DFT results

tetragonal Mg2Sc2Co (I4/mmm, tetragonal) by HSE → net magnetic moment μ 0.23 Bohr magnetons per atom
orthorhombic NiAgIn (Imma, orthorhombic) by HISS → calculated band gap 0.00 eV